{"formula": "Ti3Zr2HfN6", "sg": "#10", "case": "neutral v(Ti) (site 1 of 2), 24 atoms/cell", "xc": "r2SCAN meta-GGA", "density of states within about 0.4 eV of the Fermi level [states/eV per atom]": 0.340}
{"formula": "RuZr6Te2", "sg": "#157", "case": "I(Te), site fraction 1/6", "xc": "HSE06 hybrid DFT", "density of states within about 0.4 eV of the Fermi level [states/eV per atom]": 0.544}
{"formula": "Al3PdZr2", "sg": "#166", "case": "Nb(Zr), site fraction 1/8", "xc": "DFT (PBEsol)", "density of states within about 0.4 eV of the Fermi level [states/eV per atom]": 0.849}
{"formula": "Co2RuTa", "sg": "#139", "xc": "DFT-LDA", "density of states within about 0.4 eV of the Fermi level [states/eV per atom]": 1.095}
{"formula": "hcp Ru", "sg": "P63/mmc", "case": "Ag substituting for Ru, 4.17% Ag", "xc": "DFT-LDA", "density of states within about 0.4 eV of the Fermi level [states/eV per atom]": 0.881}
{"formula": "cubic Laves phase lanthanum dialuminide", "sg": "#227", "xc": "rev-vdW-DF2", "density of states within about 0.4 eV of the Fermi level [states/eV per atom]": 0.581}
{"formula": "GaTa2C", "sg": "#160", "case": "Zn(Ga), 14.3% Zn-doped", "xc": "optPBE-vdW", "density of states within about 0.4 eV of the Fermi level [states/eV per atom]": 0.332}
{"formula": "SnAu8Ca2", "sg": "#2", "case": "Pt(Au) (site 4 of 4), site fraction 1/24", "xc": "HSE06 hybrid DFT", "density of states within about 0.4 eV of the Fermi level [states/eV per atom]": 0.283}
{"formula": "Sc4SiS3", "sg": "#139", "xc": "r2SCAN+SOC", "density of states within about 0.4 eV of the Fermi level [states/eV per atom]": 0.364}
{"formula": "CaZnIn", "sg": "P31m", "case": "neutral In-on-Zn antisite, 27-atom cell", "xc": "r2SCAN+rVV10", "density of states within about 0.4 eV of the Fermi level [states/eV per atom]": 0.517}
{"formula": "Sn2AsTe", "sg": "#164", "case": "P(Te) (site 2 of 2), site fraction 1/9", "xc": "r2SCAN meta-GGA", "density of states within about 0.4 eV of the Fermi level [states/eV per atom]": 0.437}
{"formula": "ZnAuTi4C2", "sg": "#187", "case": "Si(C), site fraction 1/8", "xc": "r2SCAN meta-GGA", "density of states within about 0.4 eV of the Fermi level [states/eV per atom]": 0.660}